formula	symmetry	case	method	remark	result
fluorinated monoclinic-phase ZrO2(001), 7.5 bridging F per nm², after adsorbing 7.5 HF per nm²	-	removal of one surface atom as H2O(g), surface area of 1.07 nm² per cell	RPBE//r²SCAN+rVV10	not checked against measurements; a rebuilt layer, which a real surface needn't reach; an upper bound	E_removal (easiest site found, any ligands from the surface) 0.30 eV
slab of hexagonal wurtzite Al0.86Sc0.14N(0001) in contact on both sides with the (0001) surface of short-circuited ruthenium electrodes	-	abrupt-interface single-domain model, film of 8 cation layers, zigzag-chain ordering of the minority cation, hcp Ru coherently strained to the film	TASK on r²SCAN+rVV10 geometries	the same calculation in HSE06 missed its lab check	electron barrier height for polarization directed away from the interface 2.28 eV; n-type SBH (polarization into the interface) 2.63 eV; hole Schottky barrier height with polarization pointing away from the interface 2.26 eV; p-type Schottky barrier with polarisation pointing towards the interface 1.91 eV
AlAs (110) surface, otherwise clean	-	reaction C2H5* → H* + C2H4(g) (β-hydride elimination; the group's β H atom goes to a surface As atom that is bonded to its site) at two bonded surface atoms (Al-C2H5 and bare As), A = 1.36 nm² per surface cell	r²SCAN+rVV10	-	TS distance between the H and As atoms that become bonded 1.61 angstrom; R(C-H) in the transition-state geometry, bond broken 1.82 angstrom; TS bond length of the shorter of the two Al–C bonds that are cleaved 2.03 angstrom; transition-state interatomic distance of the Al–C bond broken in the reaction, larger of two values 2.84 angstrom; lower bound on the TS imaginary frequency 687 cm-1
Si4O5N2 on Si(001)	-	Si dangling bond (backed by three Si, a model of the Pb1 centre) near the interface, 1.0 Å into the Si from interface 2, total charge -1, reaction: Si-H → bare Si + H in a nearby bond	HISS + transition-state theory with a kT/h prefactor	one path at one site in one model; a carrier stays in the bands, so the reacting atoms have another charge; the same calculation in HSE06 missed its lab check	log10 of the ZPE-corrected forward rate constant in s⁻¹ at 125 °C -21.1; log10 of the ZPE-corrected forward rate constant in s⁻¹ at 400 °C -7.0
SiCl4 adsorbed on bare tetragonal SrTiO3(001), TiO2-ended	-	coverage 0.83 per nm², intact	RPBE-D3//r²SCAN+rVV10	not checked against measurements; the real surface's reconstruction is left out; at best metastable, as a reacted form is lower in r2SCAN+rVV10	adsorbate binding energy Eb (more negative = stronger binding) -1.75 eV
monoclinic HfO2	P2_1/c	H-F pair (H_i–F_i), total spin moment of 1 μB in the -1 charge state and 0 μB in the -2 charge state, with a metastable structure in the -1 charge state	r2SCAN	one charge is never the lowest (negative U); the pair isn't bound at some charges; such values missed their lab check	lattice relaxation energy in charge state -1, starting from the relaxed structure of charge state -2 1.46 eV; Huang-Rhys parameter for charge state -1, from the relaxed geometry of charge state -2 43; effective phonon frequency ħΩ for charge state -1 in the -1/-2 configuration coordinate diagram 30 meV; lattice relaxation energy in charge state -2, starting from the relaxed structure of charge state -1 1.99 eV; Huang-Rhys parameter for charge state -2, from the relaxed geometry of charge state -1 49; effective phonon frequency ħΩ for charge state -2 in the -1/-2 configuration coordinate diagram 38 meV
corundum (Al2O3)	-	substitutional Ga impurity at the Al site (Ga_Al), N↑ − N↓ equivalent to 1 μB at q = +1 and 0 μB at q = 0	HSE06	-	ε(+/0) − Ev 0.18 eV; Ec − ε(+/0) 7.94 eV
In-Ga-Zn oxide (amorphous, 5:1:6 metal atomic ratio)	-	O atom (bonded to 2 In and 2 Zn; to 1 In and 2 Zn without the defect; 2.96 Å from the defect) at an O vacancy holding two H (charge 0; as two H on metals; the missing O was bonded to 2 In and 1 Ga; nearest metals Ga at 1.8 Å, In at 2.1 Å, Zn at 3.0 Å, In at 3.2 Å and Zn at 3.4 Å)	HSE06 on r²SCAN geometries	such values missed their lab check; a learned potential made the glass; includes a lasting rearrangement of the glass	C_Q (e²qQ/h) of ¹⁷O -2.91 MHz
TiN	Fm-3m	vacancy-mediated Mo diffusion, on the Ti sublattice, in a pair with one Ti vacancy	optB86b-vdW on r²SCAN geometries	the same calculation in r2SCAN missed its lab check	Q at fixed vacancy concentration 4.13 eV
polar Pca2₁ ZrO2 containing Ca on 3.12% of cation sites together with compensating O-site vacancies on 1.56% of O sites	-	Zr31CaO63 SQS (one configuration), (111) film strained biaxially by -1%, collective polarization reversal, o-t-o path	r2SCAN	the same calculation in r2SCAN+rVV10 missed its lab check; real films switch at far lower fields	forward-switching intrinsic Ec, from the steepest gradient of the energy–polarization path 7.4 MV/cm; homogeneous-switching coercive field from the path's steepest slope, backward 5.7 MV/cm
(101) surface of α-cristobalite SiO2 with 4.9 Q³ silanols/nm²	-	band of the Si-O stretch of OH bonded to Si (the lower in wavenumber of 2 such; one mode per cell) at the reacting site after the step O-SiH3* + H2O → O-SiH2(OH)* + H2 (earlier: SiH3(NiPr2) binds at O-H and loses NiPr2 as HNiPr2), in-plane cell area of 1.6 nm²	r²SCAN+rVV10	such values missed their lab check in r2SCAN+rVV10; the product may have lower forms	harmonic frequency 873 cm-1; harmonic frequency ω of the deuterated analog (D for H) 887 cm-1
GaMe3 adsorbed on GaN(0001), with OH on three in four of the top Ga atoms and H2O on the rest	-	not dissociated, surface concentration 0.95E14 cm-2	r²SCAN+rVV10	the slab has an unscreened polarization field; the surface is metastable, as it has a lower form; a bond of the surface opens	net QTAIM charge of the adsorbate -0.03 e; vacuum level shift upon adsorption 0.59 eV